First-principles data

Compound & Space group & System & expt. & Theory & Result \\
\hline
wurtzite gallium arsenide & #186 & under biaxial strain of +3% in the (11-20) plane, other dimensions fixed & - & PBEsol & energy relative to the unstrained structure 19.49 meV atom⁻¹; mean in-plane stress σ$_∥$ (positive = tensile) 4.415 GPa \\
NiAs-type barium oxide & #194 & - & BaO (Fm-3m): refractive index = 1.9 (at 589 nm) & DD-r²SCANH & energy at which optical absorption first reaches 10 per micrometre 5.619 eV; optical reflectance for 589 nm light 10.65 %; index of refraction n for 589 nm light 1.969; extinction coefficient k at 589 nm 0.000; index of refraction n for 193 nm light 2.592; extinction coefficient k at 193 nm 0.339 \\